Calculated properties

V_O near the GeO2/Ge(001) interface, 2.1 Å into the amorphous GeO2 from interface 1, total charge 0, reaction: Ge-Ge + H2O → Ge-OH + H-Ge by r²SCAN+rVV10 (remark: one path at one site in one model; r2SCAN's zero-point terms may not suit the hybrids; not checked against measurements) => energy of the transition state relative to the neutral site alone and H2O in the gas 1.27 eV